DFT (r2SCAN) run on tantalum tungsten gallium carbide TaWGaC (space group P6₃mc, hexagonal) finished: ΔEf = -0.24 eV per atom